Simulation summary

crystal & space group & system & functional & remark & result \\
\hline
Si0.5Ge0.5(100)-(2×1), with one Cl on each dimer atom & - & recoil ejection of GeCl from the surface, kick along the outward normal to the group GeCl as a whole, which has 2 Ge-Ge and 1 Ge-Si bonds to the surface and whose Ge lies 2.05 Å below the highest atom, 1.22 nm² cell at 0 K & r²SCAN & not checked against measurements & single-point removal energy of neutral GeCl with no geometry optimization 5.07 eV \\
rutile SnO2 & P42/mnm & F on O's site next to a vacancy of O, in its lowest form at each charge & r²SCAN & not checked against measurements & Ω_rel for q = +1 with EF at the valence-band maximum 2.7 Å^3; relaxation volume in charge state +1 with the Fermi level at the conduction band minimum 11.3 Å^3; change in formation energy per unit tensile biaxial strain in the (001) plane for charge state +1 with the Fermi level at the valence band maximum -116 meV/%; formation energy change per unit tensile strain under [100] uniaxial stress, q = +1, EF at the valence band maximum -23 meV/% \\
thermal ALD of ruthenium films on Ru(0001) from Ru(CO)5, with HCHO as the second reactant & - & doses: 10 Pa for 2 s then 100 Pa for 10 s, with 5 s purges & a mean-field microkinetic model on r²SCAN+rVV10//rev-vdW-DF2 (worse than guessing on published processes) & this model missed its lab check; the model has no sink for the precursor's carbon, so any that stays limits growth; unlimited, CVD-like growth from an endless supply of gas, with solid C favoured & net Ru deposition per ALD cycle at 100 °C 1.9 atoms/nm²; net Ru deposition per ALD cycle at 200 °C 210 atoms/nm²; net Ru deposition per ALD cycle at 300 °C 23000 atoms/nm² \\
dissociation of adsorbed CH3Cl into CH3* and Cl* on Al-terminated θ-CuAl2(001) & - & - & optB88-vdW//rev-vdW-DF2 & the same calculation in rev-vdW-DF2 missed its lab check & intrinsic activation energy of the surface step, from the adsorbed reactant 0.39 eV; ETS − E(gas-phase reactant) 0.03 eV \\
ScRhGe & P-62m & r2SCAN structure & PBEsol & - & ballistic-limit conductance per cross-sectional area, current crossing the (0001) plane 0.793 ×10¹⁵ S/m²; ballistic-limit conductance per cross-sectional area, current crossing the (10-10) plane 0.181 ×10¹⁵ S/m²; ballistic-limit conductance per cross-sectional area, current crossing the (11-20) plane 0.182 ×10¹⁵ S/m²; ballistic-limit conductance per cross-sectional area, current crossing the (10-11) plane 0.677 ×10¹⁵ S/m² \\
BH + I channel of gas-phase BHI dissociation & - & - & CCSD(T)//ωB97X-D3(BJ) & not checked against measurements & bond strength (BDE, 0 K) 2.66 eV \\
Cl_N in TiN(111)/o-Hf0.5Zr0.5O2/TiN(111) (O excess of 5.6 nm⁻²) & - & electrode side of interface 1, 0.9 Å from the interface, 6 Ti neighbours, 6.3×10¹³ /cm² & LAK & one site in one model; the oxide holds a little charge at the Fermi level; only its sign was checked against measurements & electron injection barrier shift (positive = EWF increase) 0.08 eV \\
shorted metal-ferroelectric-metal structure of Pca2_1 HfO2(111) with Ru(0001) as top and bottom electrodes & - & 4 cation monolayers, misfit taken up by straining the hcp Ru, atomically abrupt interfaces, no domain walls, polarization referred to the cubic fluorite structure & r²SCAN+rVV10 & not checked against measurements; rough, as the film has no bulk-like middle & zero-field OOP polarization of the mid-film geometry (ref. cubic fluorite) 35.8 μC cm⁻²; εzz at the film center (relative to bulk at the same in-plane lattice) 0.2 % \\
trimethyl(pyrrolidino)silane adsorbed on W(110), with half a layer of O in threefold hollows (2×1) & - & molecularly adsorbed at 0.88 per nm² & vdW-DF2 & not checked against measurements & electronic adsorption energy ΔE_ads, exothermic negative -0.77 eV \\
cyclo[CH(SiH)CHCHCHCH]* ⟶ (Cp)* + SiH* on NbSi2(10-12) with Si termination & - & - & harmonic transition-state theory on RPBE//rev-vdW-DF2 & - & log₁₀ of the forward rate constant kf (s⁻¹) at 200 °C 10.3; log₁₀ of the forward rate constant kf (s⁻¹) at 300 °C 11.1; log₁₀ of the forward rate constant kf (s⁻¹) at 400 °C 11.6; log₁₀(k_−1/s⁻¹), reverse step, per site with θ = 1 for each reacting adsorbate, T = 300 °C 7.6 \\
missing oxygen atom in amorphous In-Ga oxide with an In-to-Ga atomic ratio of 1:5 & - & structure 8, 180 atoms per cell & HSE06 + transition-state theory with r²SCAN prefactors & a learned potential made the glass; not checked against measurements & log10 D_eff [cm²/s] (T = 100 °C, EF = CBM, trapping at q = 0) -21.5; log10 D_eff [cm²/s] (T = 200 °C, EF = CBM, trapping at q = 0) -17.2; log10 D_eff [cm²/s] (T = 300 °C, EF = CBM, trapping at q = 0) -14.4; log10 D_eff [cm²/s] (T = 400 °C, EF = CBM, trapping at q = 0) -12.5 \\
(2×1) phase of H-covered Ge(001) & - & reaction BCl3(g) + H* → BCl2* + HCl(g) (exchange with a surface group; the two bonds swap partners) at a surface Ge atom, surface supercell of 2.56 nm² & transition-state theory on ωB97M-V//r²SCAN+rVV10 with a CCSD(T) cluster correction & not checked against measurements & decadic logarithm of the rate per available site in 1/s, from the gas phase over the barrier, at 1 Torr and 300 °C -9.1; decadic logarithm of the rate per available site in 1/s, from the gas phase over the barrier, at 1 Torr and 400 °C -7.4; decadic logarithm of the rate per available site in 1/s, from the gas phase over the barrier, at 1 Torr and 500 °C -6.1; log₁₀ of the first-order rate constant for reaction from the adsorbed state, in s⁻¹, at 300 °C 0.4; log₁₀ of the first-order rate constant for reaction from the adsorbed state, in s⁻¹, at 400 °C 2.3; log₁₀ of the first-order rate constant for reaction from the adsorbed state, in s⁻¹, at 500 °C 3.7 \\
amorphous SiO2 with 4.1×10¹⁴ OH/cm² & - & reaction O-[C3H9Si]* + HfCp(OMe)3 → O-Hf(C5H5)(OMe)2* + [C3H9Si]OMe (HfCp(OMe)3 = (cyclopentadienyl)trimethoxohafnium) at a full inhibitor layer of (dimethylamino)trimethylsilane (bound by SiMe3(NMe2) + H* → SiC3H9* + C2H7N; 2.8 per nm²), supercell area of 1.45 nm² & ωB97M-V//r²SCAN+rVV10 & not checked against measurements; one patch of a glass that a learned potential made; the slab has a lower form & ETS relative to the separated reactants 0.48 eV; barrier height measured from the adsorbed state 1.32 eV; reaction energy to the adsorbed products, relative to the separated reactants -0.58 eV; E(separated products) − E(separated reactants) -0.11 eV \\
amorphous InGaZnO4 & - & O atom (bonded to 2 In, 1 Ga and 1 Zn; 2.79 Å from the defect) at an O vacancy holding one H (charge -1; as H on metal; the missing O was bonded to 1 In, 2 Ga and 1 Zn; nearest metals Ga at 1.8 Å, Ga at 2.1 Å, In at 2.3 Å, Zn at 2.4 Å and In at 3.7 Å) & r²SCAN & not checked against measurements; a learned potential made the glass; metals trap two of the electrons, and in HSE06 such forms are almost never as stable as charge +1; without the cell's charged background, about 0.2 eV higher per unit of positive charge; with the core hole its sign may differ & initial-state chemical shift of the O 1s binding energy from its mean in the defect-free film 0.42 eV; O 1s BE shift (initial state only, same atom, defective minus pristine) 0.26 eV \\
aqueous half-reaction [RuF(H2O)5]³⁺ + e⁻ ⇌ [RuF(H2O)5]²⁺ & - & - & r²SCAN-D4/SMD//B3LYP-D4 with 12 explicit outer waters & the method's mean absolute error on like measurements is 0.30 V & standard-state reduction potential referenced to SHE 0.74 V \\
SiCl2I2* dissociation into SiCl2I* and I* on the Si-terminated C49-TiSi2(021) surface (a < c < b) & - & - & harmonic transition-state theory on optB88-vdW//rev-vdW-DF2 & the same calculation in rev-vdW-DF2 missed its lab check on barriers; the surface itself rearranges; a bond is so stretched that an adsorbate may be little more than its pieces & log₁₀(k_−1/s⁻¹), reverse step, per site with θ = 1 for each reacting adsorbate, T = 300 °C 0.9 \\
anatase-phase TiO2 with 2 La substituted for Ti and 1 O atom removed in a cell of 16 formula units & - & most stable configuration found, fully relaxed cell, P1 symmetry, ideal anatase axes with a ≤ b & PBEsol on r²SCAN+rVV10 geometries & not checked against measurements; the anatase cell is partly reconstructed; functionals give different space groups & ⟨Z*aa⟩ of Ti 6.21 e; mean Ti BEC along b 5.75 e; site-averaged BEC of Ti along c 5.31 e; ⟨Z*aa⟩ of La 4.72 e; mean La BEC along b 4.36 e; site-averaged BEC of La along c 4.66 e \\
surface reaction Rh(CH2CHCHCH2)(ads) + O(ads) → Rh(CH2CHCCH2)(ads) + OH(ads) on Rh(111) & - & - & rev-vdW-DF2 & - & C-H bond length in the transition state (breaking bond) 1.42 Å; r(H···O) of the newly forming bond in the transition structure 1.24 Å; magnitude of the imaginary frequency at the transition state in the rigid-slab approximation 1541 cm-1; net Bader charge on the adsorbate in the activated complex -0.68 e; zero-point energy correction to the forward activation energy -0.23 eV \\
Y4Rh9Si5 & R-3m & at the r2SCAN equilibrium geometry & r²SCAN+SOC & - & ballistic-limit conductance per cross-sectional area, current crossing the (0001) plane 0.507 ×10¹⁵ S/m²; ballistic-limit conductance per cross-sectional area, current crossing the (10-10) plane 0.273 ×10¹⁵ S/m²; ballistic-limit conductance per cross-sectional area, current crossing the (11-20) plane 0.273 ×10¹⁵ S/m²; ballistic-limit conductance per cross-sectional area, current crossing the (10-11) plane 0.278 ×10¹⁵ S/m² \\
T-phase (P42/nmc) HfO2 (101) film with 3 layers of metal ions and vacuum on both sides & - & indexing cell: 3.6 × 3.6 × 5.2 Å, adsorbates: none & r²SCAN+rVV10 & not checked against measurements; rough & energy of an S = 1 state with respect to the S = 0 state 5.2 eV \\
(0001) face of bare cobalt & - & ordered monolayer of the phosphonic acid C8H19O3P (R-PO(OH)2 → RPO3H* + ½ H2, R = octyl) & rev-vdW-DF2 & not checked against measurements; a small difference, which magnifies errors & energy change per molecule added on taking the packing density from 3.17 to 3.81 per nm² (negative if energy is released) -2.2 eV; energy change per molecule added on taking the packing density from 3.81 to 4.76 per nm² (negative if energy is released) -2.7 eV \\
wurtzite AlN & - & Y substituting for Al paired with an Al monovacancy, N↑ − N↓ equivalent to 1 μB at q = -2 and 0 μB at q = -3, higher-lying local minimum at q = -3 & HSE06 & such values missed their lab check & free-to-bound emission linewidth at 0 K (electron capture in charge state -2) 0.50 eV \\
β-Si3N4(0001) with 6.0 OH and 6.0 NH per nm² & - & reaction O-H* + Ru(EtCp)2 → O-Ru(EtCp)* + EtCpH (Ru(EtCp)2 = bis(ethylcyclopentadienyl)ruthenium) at a full inhibitor layer of bis(dimethylamino)dimethylsilane (bound by SiMe2(NMe2)2 + H* → SiC4H12N* + C2H7N; 2.0 per nm²), 1.50 nm² cell, gas at 10 Pa & transition-state theory on rev-vdW-DF2//r²SCAN+rVV10 & not checked against measurements; from a constrained structure, not a true saddle; the final products' energy is unknown; the slab has a lower form; with estimated vibrations & log10 of the site-normalised net rate (s⁻¹) at 150 °C, parallel reactions not considered -45.9; log10 of the site-normalised net rate (s⁻¹) at 250 °C, parallel reactions not considered -37.3; log10 of the site-normalised net rate (s⁻¹) at 350 °C, parallel reactions not considered -31.5 \\
Al substituting for Co at the coincidence interface of Si-terminated CoSi2(111) with N-terminated WC-type TaN(0001) & - & one solute atom per 0.86 nm², matched at 7:12 surface cells, rotated by 10.9°, TaN strained by -2.2% and -2.2% & r²SCAN & not checked against measurements; an idealized interface, with no sites tried inside the TaN; a lower structure may exist; the clean interface may be only metastable; the conductor would break within itself first; the fracture surfaces are metastable & E_seg^FS, substitutional solute from bulk CoSi2 to the CoSi2 fracture surface (negative = bound) -1.80 eV \\
gaseous V(tBu)4 & - & - & PBE0-D3(BJ) & - & V-C bond length (central atom to ligand) 2.085 Å; partial charge on the central V from IAO population analysis 1.22 e; Q_Bader of the central V 1.64 e \\
amorphous In-Ga-Zn-O (In:Ga:Zn = 5:1:6) & - & O atom (bonded to 3 In and 1 Ga; to 2 In and 1 Ga without the defect; 3.21 Å from the defect) at an O vacancy (charge 0; the missing O was bonded to 1 In, 1 Ga and 1 Zn; nearest metals Zn at 1.5 Å, Ga at 1.7 Å, In at 2.7 Å, Zn at 3.2 Å and Zn at 3.4 Å) & LAK on r²SCAN geometries & such values missed their lab check; a learned potential made the glass; it may ionize in a larger cell & nuclear quadrupole coupling constant C_Q of ¹⁷O -3.52 MHz \\
the gas-phase reaction LaCl3(PMe3) → LaCl3 + PMe3 & - & - & a collision-limit estimate on ωB97M(2)//PBE0-D3(BJ) & not checked against measurements & upper bound on log10(k∞/s⁻¹) at 200 °C 5.4; upper bound on log10(k∞/s⁻¹) at 300 °C 7.7; upper bound on log10(k∞/s⁻¹) at 400 °C 9.4 \\
Si2N2O & Cmc21 & antisite O on the N sublattice, charge -2, spin 1/2, about C1 symmetry, nucleus: O with 2 Si at 1.61 to 1.71 Å, 3.65 Å from the atom with the most spin & DD-PBE0 on HSE06 geometries & this charge is never the stable one & isotropic hyperfine interaction with the oxygen-17 nucleus -49.2 MHz; anisotropic ¹⁷O hyperfine coupling constant b (A∥ = a + 2b) -2.60 MHz; oxygen-17 quadrupole coupling constant (QCC) -6.01 MHz; Voronoi spin population of the atom 0.022 electrons \\
gas-phase reaction Hf(CH3O)3Cp + Si(OH)(NH2)3 → Hf(OSi(NH2)3)(CH3O)2Cp + CH3OH & - & second reactant: a molecular model of a silanol on nitride; surface modeled: silicon nitride & ωB97X-D3(BJ) & - & activation entropy at 298 K and 1 bar relative to the separated reactants on the singlet surface -221.0 J/(mol K); zero-point vibrational energy contribution to the enthalpy of activation from separated reactants along the singlet path -2.7 kJ mol⁻¹ \\
the aqueous equilibrium [Ba(H2O)9]²⁺ + HO2⁻ ⇌ [Ba(HO2)(H2O)8]⁺ + H2O & - & ligand, in any protonation state: peroxide & PBE0-D3(BJ)/SMD//B3LYP-D4 with no outer waters & the same calculation in ωB97M-V/SMD missed its lab check; the method's mean absolute error on like measurements is 8.8 log units & log K for binding at 25 °C 3.8 \\
Ir adatom on free-standing tetravacancy graphene (missing one C and its 3 nearest neighbours) & - & at the relaxed adatom position & r²SCAN+rVV10 & this method missed its lab check & distance of the atom from the monolayer mid-plane 0.00 Å \\
the gas-phase dissociation MnBr → Mn + Br & - & - & r²SCAN-D4//ωB97X-D3(BJ) & not checked against measurements; includes a large, rough spin-orbit shift & bond strength (BDE, 0 K) 3.53 eV \\